## amorphous indium gallium zinc oxide with an atomic ratio of In:Ga:Zn = 2:1:3, Zn atom (bonded to 4 O; 2.74 Å from the defect) at interstitial H (charge +1; as a hydroxyl; nearest metals Zn at 2.3 Å, Zn at 2.3 Å, Zn at 2.7 Å, Zn at 2.7 Å and Ga at 2.8 Å)
HSE06 on r2SCAN geometries results
remark: such values missed their lab check; a learned potential made the glass
⁶⁷Zn quadrupole coupling constant (C_Q): -17.4 MHz

## pristine (001) facet of m-HfO<sub>2</sub>, C atom (in C5H7O2; bonded to 3 H and C; one of 2 alike) of reacted acetylacetone (enol) (split into C5H7O2 (on Hf) and H (on O)), adsorbate coverage of 0.95 per nm²
r2SCAN ΔSCF on r2SCAN+rVV10 geometries results
remark: its lab check passed, but had no case like this; the surface is metastable, as it has a lower form; other products may be lower
C 1s XPS peak position on a binding-energy scale zeroed at the adsorbate-free surface's vacuum level and calibrated with one measured line: 290.96 eV

## aqueous Si(OH)<sub>3</sub>-SnH<sub>3</sub> + F⁻ reaction (Si–Sn cleavage, SiGeSn cluster model), associative pathway, 3 additional explicit waters, etchant concentration 1 mol/L
LC-ωPBE-D3(BJ)/SMD//B3LYP-D4 results
remark: this method missed its lab check; in ωB97M-V/SMD it lies below a neighboring minimum, so is no barrier from that side
Gibbs free energy of TS2 (Si–Sn bond cleavage) relative to the separated reactants at 25 °C: 36.5 kJ/mol

## bare Ru(0001), reaction Hhfac → C5HF6O2* + H* (by C-H scission; Hhfac = hexafluoroacetylacetone (enol)), 1.01 nm² cell
rev-vdW-DF2//r2SCAN+rVV10 results
remark: not checked against measurements
reaction energy to the adsorbed products, relative to the separated reactants: -2.16 eV

## CoSi<sub>2</sub> (Fm-3m), freestanding 1.53 nm (111) film, 15-atomic-layer slab, Si-terminated on both sides, unrelaxed spacing of 0.77 Å to the subsurface Co layer
PBEsol on rescaled r2SCAN geometries results
remark: not checked against measurements
excess energy with respect to bulk at 0 K: 0.175 eV atom⁻¹
excess energy normalized by the nominal surface area at 0 K: 1.72 J/m2

## face-centered cubic Co, substitutional Ir impurity
DFT (PBEsol) results
remark: the same calculation in RPBE missed its lab check
principal value of the isotropic elastic dipole tensor, P (positive = expansive): 7.4 eV

## adsorbate-free Cu(111), reaction H2 → H* + H* (dissociative adsorption), in-plane supercell area 0.88 nm²
RPBE//r2SCAN+rVV10 results
remark: not checked against measurements
energy of adsorption before reaction, with negative values for bound states: 0.03 eV
energy of the product relative to the separated reactants: 0.20 eV
energy of the product at the best site found, relative to the separated reactants: -0.17 eV

## wurtzite AlN (10-10) slab model (space group P63mc, 6 cation layers, no substrate), 2×1 in-plane cell, uptake of 3 HF per face per 31 Å²
r2SCAN on r2SCAN+rVV10 geometries results
remark: not checked against measurements
specific surface energy (mean of both faces, relative to the crystal and free HF at 0 K): -1.59 J/m2
relative energy (bulk P63mc wurtzite plus free HF at 0 K set to zero): -254.5 meV per cation
ΔE per adsorbed HF with respect to the clean film (negative when adsorption is favored): -2.588 eV

## gaseous SbOCl, name: chlorooxoantimony
ωB97X-D3(BJ) results
Hirshfeld charge on Sb: 0.61 e
Hirshfeld charge on O: -0.42 e
Hirshfeld charge on Cl: -0.19 e

## non-crystalline InGaZnO<sub>4</sub>, O atom (bonded to 3 In and 1 Ga; to 2 In and 1 Ga without the defect; 3.05 Å from the defect) at an O vacancy holding one H (charge -1; as H on metal; the missing O was bonded to 3 In; nearest metals In at 1.9 Å, In at 2.0 Å, In at 2.2 Å, Zn at 3.0 Å and In at 3.1 Å)
LAK on r2SCAN geometries results
remark: such values missed their lab check; a learned potential made the glass; it may ionize in a larger cell; metals trap two of the electrons, and in HSE06 such forms are almost never as stable as charge +1
¹⁷O quadrupole coupling C_Q (eQV_zz/h): 2.40 MHz

## adsorbate-free Mo(110), surface Mo atom (bonded to 10 Mo, and to Al of the adsorbate; level with the adsorbate-free surface's top heavy atom; one of 3 alike) beside reacted AlHMe2 (split into CH3Al (on Mo), H (on Mo) and CH3 (on Mo)), adsorbate coverage of 0.89 per nm²
PBEsol ΔSCF on r2SCAN+rVV10 geometries results
remark: its lab check passed, but had no case like this; other products may be lower
Mo 3d5/2 core-electron binding energy (CEBE) from E<sub>F</sub> on a scale anchored to one measured line: 227.54 eV
binding energy offset of the molybdenum 3d5/2 photoemission peak from the substrate's own peak: -0.36 eV

## bare W(100), one impact of a neutral 15 eV He atom, incident along the normal, on a line that passes 0.53 Å from W at the top and 1.73 Å from W 1.5 Å below the top, slab at 0 K, depths below the host's highest atom, negative above it
r2SCAN molecular dynamics results
remark: one trajectory, not a mean
kinetic energy carried by the projectile 14.3 fs into the trajectory: 12.61 eV
kinetic energy carried by the projectile 16.9 fs into the trajectory: 13.26 eV
kinetic energy carried by the projectile 22 fs into the trajectory: 13.92 eV
kinetic energy carried by the projectile 24.5 fs into the trajectory: 14.09 eV
kinetic energy carried by the projectile 27 fs into the trajectory: 14.17 eV
kinetic energy carried by the projectile 32 fs into the trajectory: 14.22 eV

## the aqueous cleavage of the Sn-O bond of Sn(OH)3-OIn(OH)2(H2O) (a cluster model of an oxide of In, Ga, Zn or Sn, such as IGZO or ITO) by HCl, 3 further explicit waters, etchant at 1 mol/L, its parts already together, a path on which the metal first binds the new group
ωB97M-V/SMD//B3LYP-D4 results
remark: this method missed its lab check; the change with temperature is unreliable; the metal has fewer neighbors than in many solids, so may react far more easily than its film; the metal may hold too few waters; ωB97M-V's barriers on metals are below measured ones; forms with a further bridge, which can be much lower, were left out
largest free energy barrier at 80 °C measured from the reactants or any preceding minimum: 64.8 kJ/mol
log₁₀(k<sub>TST</sub>/s⁻¹) per bond (80 °C, [preassociated etchant] = 1 M): 3.3

## amorphous In-Ga-O with In:Ga = 3:1, In atom (neighbours O at 2.08, 2.11, 2.19, 2.23, 2.46 and 2.48 Å; nearest metal Ga at 3.17 Å; 2.74 Å from the defect) at interstitial H (charge +1; as a hydroxyl; nearest metals In at 2.7 Å, In at 2.8 Å, In at 2.8 Å, In at 3.0 Å and In at 3.0 Å)
HSE06 ΔSCF on r2SCAN geometries results
remark: not checked against measurements; a learned potential made the glass; includes a lasting rearrangement of the glass; without the cell's charged background, about 0.2 eV higher per unit of positive charge
indium 3d core-level binding energy minus its mean value in the film without defects: 0.51 eV

## the gas-phase dissociative ionization e⁻ + Zn(OH)2 → Zn(OH)⁺ + OH + 2 e⁻
r2SCAN-D4//ωB97X-D3(BJ) results
remark: not checked against measurements
thermochemical threshold at 0 K: 12.95 eV

## the gas-phase dissociative ionization e⁻ + ReO3(NH2) → ReO2(NH2)⁺ + O + 2 e⁻
r2SCAN-D4//ωB97X-D3(BJ) results
remark: not checked against measurements
thermochemical threshold at 0 K: 15.01 eV

## Si2N2O (Cmc21), O on N's site, charge -1, C1 symmetry, atom: the defect's O, with 2 Si as neighbours
r2SCAN meta-GGA results
on-site force constant along the stiffest axis (all other atoms fixed): 54.5 eV/Å²
intermediate principal value of the onsite force-constant tensor Φ<sub>ii</sub> (all other atoms clamped): 12.7 eV/Å²
self-force constant along the softest principal axis with the rest of the lattice frozen: 5.64 eV/Å²

## TiAl3 (I4/mmm), Zr migration by the vacancy mechanism, on Al's site, paired with a vacancy of Al
r2SCAN meta-GGA results
Bader charge on Zr in the most stable configuration: 0.80 e
local magnetic moment on Zr in the most stable configuration: 0.03 μB
defect-induced volume change upon relaxation, lowest-energy state: 4.8 Å³
minimum Zr-Ti distance in the ground state: 2.82 Å
minimum Zr-Al distance in the ground state: 2.83 Å

## (-111) face of β-ZrF<sub>4</sub>, reaction ZrI* + 3 F* → Zr vacancy + ZrF3I(g) at a top Zr atom (originally bonded to 6 F), 1.80 nm² slab cell
r2SCAN+rVV10 results
remark: not checked against measurements
energy required for desorption of the etch product: 2.65 eV

## wurtzite ZnO with Mg on 33.3% of the cation sites, (0001) film at +2% biaxial strain, one quasi-random Zn32Mg16O48 cell, uniform polarization reversal through the layered hexagonal structure
HSE06 on r2SCAN+rVV10 geometries results
remark: not checked against measurements
transition-state energy for polarization switching, relative to the initial polar state: 135.6 meV per formula unit

## transfer of one hydrogen atom from adsorbed CH<sub>3</sub> to the Mo/N-terminated β-Mo<sub>2</sub>N(001) surface to leave adsorbed CH<sub>2</sub>
rev-vdW-DF2 results
remark: this method missed its lab check
reaction barrier measured from the adsorbed reactant: 0.64 eV

## W in place of one Al atom in the top plane of the Al-terminated Al3Ta(110) surface
BEEF-vdW on rescaled rev-vdW-DF2 geometries results
remark: the same calculation in rev-vdW-DF2 missed its lab check on pure metals
substitutional energy of W at the Al site (μ_W and μ_Al from the pure solids): 2.61 eV
E<sub>segr</sub> from a like site at 5.3 Å depth to this site (negative if exothermic): 0.79 eV

## TiC (Fm-3m), cleavage along the (111) plane, split across an interplanar gap of 1.25 Å, exposing carbon on one face and titanium on the opposite face
r2SCAN+rVV10 on r2SCAN geometries results
remark: not checked against measurements; r2SCAN probably overstates the clean faces' magnetism
Griffith work of fracture after relaxation in a 1×1 in-plane cell (both fracture surfaces together): 10.84 J/m2
unrelaxed work of separation (both surfaces combined): 12.92 J/m2
rigid-block cohesive strength estimated at the separation of maximum traction in r2SCAN: 81.8 GPa

## gas-phase reaction Cr(C6H6)(CO)3 → Cr(C6H6)(CO)2 + CO
a collision-limit estimate on PBE0-D3(BJ) results
remark: not checked against measurements; a ground state's spin is unsure
maximum possible log10 k∞ at 200 °C, k∞ in s⁻¹: -2.5
maximum possible log10 k∞ at 300 °C, k∞ in s⁻¹: 1.3
maximum possible log10 k∞ at 400 °C, k∞ in s⁻¹: 3.9